DFT results

At the r2SCAN+rVV10 level, IrNb9S20 (P-1, no. 2) shows a states at the Fermi level of 0.31 per eV per atom.
At the r²SCAN level, Sc2Au (Pnma, no. 62) shows a states at the Fermi level of 0.57 per eV per atom.